- wurtzite GaN, complex formed by a lithium interstitial defect and iron substituting for gallium, charge 0, spin 2, about Cs symmetry, nucleus: Ga with 4 N at 1.91 to 1.96 Å, 3.06 Å from the atom with the most spin, mean of 2 alike: HSE06 (remark: the isotropic part lacks core polarization) principal ⁶⁹Ga hyperfine value (smallest in size) 8.21 MHz, principal ⁶⁹Ga hyperfine value (middle in size) 9.20 MHz, principal ⁶⁹Ga hyperfine value (largest in size) 10.9 MHz